Formula  Space group  Case  Functional  Remark  Result
Ge₆SnSe₈  R-3  free-standing 2D crystal, layer number N = 1  rVV10  -  ΔH_f -0.1 eV/atom
Ba4GeP  Fddd  Sb substituting for Ge, 1 in 4  DFT (LDA)  doubtful: it includes the strain energy of another functional's geometry  substitution energy -0.6 eV
MgCd4Se5  Cm  -  DFT-PBEsol  -  m_h* (harmonic average over directions) 0.235 m₀
ordered ZrSb₀.₅As₀.₂₅P₀.₂₅  P-3m1  -  DFT-HSE06  -  density of states N(E) averaged over approximately E_F ± 0.4 eV 0.247 states/eV per atom